Simulation summary

When orthorhombic tridymite (SiO2) [C2221] is calculated with PBE+U, the electron effective mass is 2.73 m_e. In the lab, SiO2 (amorphous) shows an electron mass of 0.5 m_e (film, tunnelling effective mass, thermally grown thin oxide, Fowler-Nordheim tunnelling).
We ran GGA-PBEsol on Bi2VPO8 [I-4] and found that its electron effective mass is 2.15 m_e.
We ran GLLB-SC on GaAlO3 [Cm] and found that its electron effective mass is 0.37 m_e.
When ZrSi5C6 [P3m1] is calculated with GLLB-SC, the electron effective mass is 0.45 m_e.
When B2Te5 [I4/m] is calculated with LDA, the electron effective mass is 0.33 m_e.
When Ca2BeF6 [Immm] is calculated with GGA-PBEsol, the electron effective mass is 0.60 m_e.
When HfZr2SiO8 [P-42m] (at 7.5 GPa) is calculated with GGA-PBEsol, the electron effective mass is 1.86 m_e.
We ran PBEsol+D3 on Ge2CO6 [C222] and found that its electron effective mass is 0.48 m_e.
When MgCd3ZnTe5 [Cm] is calculated with GGA-PBEsol, the electron effective mass is 0.09 m_e.
We ran LDA on Li2TeO3 [Cc] (+0.5% biaxial strain in the (100) plane) and found that its electron effective mass is 0.87 m_e.
When ordered Sn0.5Ge0.5Se2 [I-4] (+1.5% biaxial strain in the (001) plane, other dimensions held) is calculated with MS2, the electron effective mass is 0.32 m_e.
We ran r²SCAN on MgCdZnSe3 [P3m1] (on the lattice of MgCdZnS3) and found that its electron effective mass is 0.16 m_e.
When orthorhombic ZnSiN2 [Pna21] (+1.5% uniaxial strain along [100], other dimensions held) is calculated with GGA-PBE, the electron effective mass is 0.32 m_e.
We ran GGA-PBE on Ba2SrZr3O9 [P4mm] (on the lattice of Ba2SrTi3O9) and found that its electron effective mass is 0.57 m_e.
We ran GLLB-SC on an atomically thin sheet of MoO3 (+0.75% biaxial strain in its plane) (remark: doubtful: the result may have an error that comes from the set-up or the analysis) and found that its electron effective mass is 0.75 m_e.
We ran GGA-PBEsol on W2MoO9 [Cmmm] (-0.8% biaxial strain in the (001) plane) (remark: doubtful: the gap is so narrow that the bands may be inverted) and found that its electron effective mass is 0.22 m_e.
We ran GFN1-xTB (tight binding) on beta-Si3N4 (+2.4% uniaxial strain along [1-100], other dimensions held) and found that its electron effective mass is 1.26 m_e. Experimentally, Si3N4 (amorphous) has an electron mass of 0.5 m_e (film, approximate value).
We ran PBE+D3 on 4H-SiC (-3% biaxial strain in the (0001) plane) and found that its electron effective mass is 0.34 m_e. Experiment gives unstrained SiC (4H, P63mc) an electron mass of 0.4 m_e (per valley with 3 valleys, used for Richardson constant on (0001)).
When Pb3CdSe2Te2 [R3m] (+2.25% shear strain between [11-20] and [1-100]) is calculated with GGA-PBE (remark: doubtful), the electron effective mass is 0.18 m_e.
When MgCdZn4O6 [Cm] is calculated with PBE+D3(BJ), the electron effective mass is 0.15 m_e.
We ran GGA-PBEsol on Y2Sc2AlN5 [Cm] (-1.2% uniaxial strain along [100]) and found that its electron effective mass is 0.26 m_e.
When Y2ScAlN4 [Cm] is calculated with GGA-PBEsol, the electron effective mass is 0.26 m_e.
When In3Al4P4As3 [R3m] is calculated with r2SCAN+D3(BJ), the electron effective mass is 0.35 m_e.
We ran GGA-PBEsol on ordered ZnTe0.75S0.25 [Cm] and found that its electron effective mass is 0.12 m_e.
We ran GGA-PBEsol on ordered Ge0.25Si0.75 [R3m] and found that its electron effective mass is 0.26 m_e.
We ran GGA-PBEsol on GaAl2PAs2 [Cm] (-0.75% biaxial strain in the (001) plane) and found that its electron effective mass is 0.33 m_e.
We ran GFN1-xTB (tight binding) on BN [P-6m2] (-1.5% biaxial strain in the (0001) plane) (remark: doubtful) and found that its electron effective mass is 1.51 m_e.
We ran GGA-PBEsol on Li16TaNbP8O [R3] (+1% biaxial strain in the (0001) plane) and found that its electron effective mass is 0.63 m_e.
When Sc2Ge2S5 [P-3m1] is calculated with LDA, the electron effective mass is 0.36 m_e.
We ran GGA-PBE on Cs2AgBiCl6 double perovskite [Fm-3m] (-2.4% biaxial strain in the (111) plane) and found that its electron effective mass is 0.37 m_e.
We ran GGA-PBEsol on an atomically thin sheet of InGaSSe (-0.5% biaxial strain in its plane) and found that its electron effective mass is 0.22 m_e.
We ran rev-vdW-DF2 on SiH [P-3m1] (-3% biaxial strain in the (0001) plane) and found that its electron effective mass is 0.30 m_e.